Computed values

Crystal & Space group & Case & Theory & Result \\
\hline
Ni6Ta7 & R-3m & - & the RPA on formation and cohesion (on r²SCAN's orbitals) & energy of formation from the elements within the RPA -0.24 eV per atom; RPA cohesive energy 6.55 eV per atom \\
Pd9Mn2Sb & P4/mmm & - & r²SCAN & mass density 10.75 g/cm^3; ΔE vs. competing phases 13 meV atom⁻¹; atomisation energy per atom 4.20 eV per atom; D(EF) 0.64 per eV per atom \\
BeCdS2 & I-42d & temperature: 300 & HSE & c-axis κl at room temperature obtained by solving the BTE at the HSE06 level 7.88 W/mK \\
InScF6 & R-3 & - & Boltzmann equation in r²SCAN & Wigner coherence term as a fraction of the total lattice thermal conductivity at room temperature (r2SCAN, Boltzmann transport) 12.19 %; ratio of largest to smallest principal lattice thermal conductivity at room temperature from the phonon Boltzmann equation at the r²SCAN level 1.40; κ_lat along the lowest-conductivity axis (T = 300 K, BTE, r²SCAN) 2.81 W/mK; average frequency-normalised phonon linewidth at room temperature (Boltzmann transport, r2SCAN) 4.10 %; mean phonon thermal conductivity at room temperature calculated with the r2SCAN functional 3.19 W/mK \\